1. NiLaGe2 in Cmcm, (001) face, 4.2 Å film: LDA (remark: doubtful: it includes the strain energy of another functional's geometry) surface energy σ 1.41 J/m²
2. L-Mg2NF, (001) face, 5.0 Å film: r²SCAN surface energy σ 0.99 J/m²